First-principles data

| formula | method | remark | adsorption energy from the free atom, once it has entered or rearranged the surface [eV] |
|---|---|---|---|
| single W adatom on Ta(110) with Si in a quarter of its top layer | r2SCAN+rVV10 | this method missed its lab check on metal adatoms; the added element's arrangement is assumed; one such structure, met by chance | -7.360 |
| a single Rh adatom at an A step (with a square microfacet), with Mn in every second site of its edge, of Rh(111) | DFT-PBEsol | the same calculation in r2SCAN+rVV10 missed its lab check on metal adatoms; the added element's arrangement is assumed; one such structure, met by chance | -6.617 |
| Mo/Cu(111) (single Mo adatom, 0.25 ML N) | r2SCAN+rVV10 | this method missed its lab check on metal adatoms; the added element's arrangement is assumed; one such structure, met by chance | -8.591 |
| single Zr adatom on one-layer MoS2 | r2SCAN+rVV10 | this method missed its lab check on metal adatoms; one such structure, met by chance | -4.212 |
| single Mo adatom on the Mo_0.75Bi_0.25 surface alloy on Mo(110) (alloyed in the top layer only) | r2SCAN+rVV10 | this method missed its lab check on metal adatoms; the added element's arrangement is assumed; one such structure, met by chance | -6.815 |
| single Mo adatom on one-layer MoTe2 | r2SCAN+rVV10 | this method missed its lab check on metal adatoms; functionals disagree on its spin; one such structure, met by chance | -3.242 |
| single Ru adatom at a square-microfacet (A-type) step on Ru(0001) with Bi occupying every third site along its edge | DFT-PBEsol | the same calculation in r2SCAN+rVV10 missed its lab check on metal adatoms; functionals disagree on its spin; the added element's arrangement is assumed; one such structure, met by chance | -8.076 |
| single W atom adsorbed on the Cl-passivated Si(100)-2×1 surface with one Cl per dimer atom | r2SCAN+rVV10 | this method missed its lab check on metal adatoms; one such structure, met by chance | -5.112 |
| a single Ti adatom on bare tetragonal W2N(001), of the β-Mo2N type | rev-vdW-DF2 | the same calculation in r2SCAN+rVV10 missed its lab check on metal adatoms; the surface is metastable, as it has a lower form; one such structure, met by chance | -6.045 |